DFT results

Compound & Space group & Case & Functional & Remark & Result \\
\hline
monoclinic HfO2 & P21/c & Lu on Hf's site next to Zr on Hf's site, charge +1, spin 1, about C1 symmetry, nucleus: O with 2 Hf at 2.11 to 2.27 Å and 1 Lu at 2.25 Å, with the most spin & DD-PBE0 on HSE06 geometries & - & ¹⁷O hyperfine coupling (A$_{xx}$ + A$_{yy}$ + A$_{zz}$)/3 -21.8 MHz; anisotropic ¹⁷O hyperfine coupling constant b (A∥ = a + 2b) -57.6 MHz; ¹⁷O quadrupole coupling constant -13.6 MHz; net unpaired spin inside the atomic Voronoi polyhedron 0.784 electrons \\
monoclinic zirconium(IV) oxide & #14 & Sr$_{Zr}$ center, charge -1, spin 1/2, about C1 symmetry, nucleus: O with 1 O at 2.09 Å and 4 Zr at 2.20 to 2.44 Å, 2.09 Å from the atom with the most spin & HSE06 & this charge is never the stable one & ¹⁷O hyperfine coupling (A$_{xx}$ + A$_{yy}$ + A$_{zz}$)/3 -79.4 MHz; anisotropic ¹⁷O hyperfine coupling constant b (A∥ = a + 2b) -67.2 MHz; ¹⁷O quadrupole coupling constant -6.41 MHz; quadrupolar asymmetry parameter η$_Q$ 0.04; net unpaired spin inside the atomic Voronoi polyhedron 0.413 electrons; site-projected net spin of s character (PAW sphere) 0.012 electrons \\
alpha-Al2O3 & R-3c & Os on Al's site, charge +2, spin 3/2, about C3 symmetry, nucleus: O with 4 Al at 1.79 to 1.98 Å, 3.81 Å from the atom with the most spin, mean of 3 alike & DD-PBE0 on HSE06 geometries & - & ¹⁷O hyperfine coupling (A$_{xx}$ + A$_{yy}$ + A$_{zz}$)/3 -1.09 MHz; anisotropic ¹⁷O hyperfine coupling constant b (A∥ = a + 2b) -0.43 MHz; ¹⁷O quadrupole coupling constant 2.27 MHz; net unpaired spin inside the atomic Voronoi polyhedron 0.004 electrons \\